DFT-r2SCAN run on TiPdGe [Pnma], (101) surface finished: specific surface energy = 1.9 J/m^2
DFT-r2SCAN run on triclinic La17TiSn6O36(100) [P1, no. 1] finished: specific surface energy = 0.7 J/m^2
r²SCAN+rVV10 run on tetragonal iron trialuminide (FeAl3) [P42/mnm, no. 136], (001)-oriented surface, without spin polarization (remark: may be polar) finished: specific surface energy = 2.2 J/m^2
DFT-r2SCAN run on orthorhombic Co3Al2B2(111) [Cmmm, no. 65], without spin polarization finished: specific surface energy = 1.9 J/m^2
DFT-r2SCAN run on tetragonal MnFeCo2(111) [P4/mmm, no. 123] finished: specific surface energy = 2.6 J/m^2
DFT-r2SCAN run on monoclinic SnNbO4(401) [Cm, no. 8] finished: specific surface energy = 0.7 J/m^2
DFT-r2SCAN run on tetragonal Ba3Sn2(100) [P4/mbm, no. 127] finished: specific surface energy = 0.5 J/m^2
r²SCAN+rVV10 run on tetragonal In3GaSb4(001) [I-42m, no. 121] finished: specific surface energy = 0.7 J/m^2
r²SCAN+rVV10 run on orthorhombic Ti2Pd2Pt(001) [Cmcm, no. 63] finished: specific surface energy = 2.0 J/m^2
DFT-r2SCAN run on monoclinic Cu2Al2TeSe3(11-1) [C2, no. 5] finished: specific surface energy = 0.4 J/m^2
r²SCAN+rVV10 run on hcp elemental thallium(0001) finished: specific surface energy = 0.5 J/m^2 [expt.: Tl (phase not stated): mean surface energy 0.562 J/m² (545 K, in vacuum or argon)]
DFT-r2SCAN run on cubic BaZn(110) [Pm-3m, no. 221] finished: specific surface energy = 0.5 J/m^2
DFT-r2SCAN run on trigonal HfZr3C2(10-12) [P-3m1, no. 164] finished: specific surface energy = 1.8 J/m^2
DFT-r2SCAN run on monoclinic Bi7Al8W(BO3)16(111) [C2, no. 5] (remark: perhaps lowered by a distortion) finished: specific surface energy = 0.8 J/m^2
DFT-r2SCAN run on CaCu2Si [Pnma], (101) surface finished: specific surface energy = 0.9 J/m^2
DFT-r2SCAN run on orthorhombic CeMg2Rh(113) [Cmcm, no. 63] finished: specific surface energy = 1.2 J/m^2
DFT-r2SCAN run on monoclinic Ag16In15AsSe16S16(201) [C2, no. 5] finished: specific surface energy = 0.4 J/m^2
DFT-r2SCAN run on orthorhombic Sc3CO2(001) [Immm, no. 71] finished: specific surface energy = 1.7 J/m^2
DFT-r2SCAN run on Hg4Te3S [P-4m2], (110) surface finished: specific surface energy = 0.1 J/m^2
DFT-r2SCAN run on tetragonal Ir2NbAl(213) [I4/mmm, no. 139] finished: specific surface energy = 2.3 J/m^2
DFT-r2SCAN run on trigonal Ti6CO2(21-31) [P-31m, no. 162] finished: specific surface energy = 2.1 J/m^2
r²SCAN+rVV10 run on BiGaO3 [Pcca], (010) surface (remark: may be polar) finished: specific surface energy = 2.2 J/m^2
DFT-r2SCAN run on orthorhombic BaLa2O4(101) [Pnma, no. 62] finished: specific surface energy = 0.9 J/m^2
DFT-r2SCAN run on Cu2Te2Se [P-1], (011) surface finished: specific surface energy = 0.2 J/m^2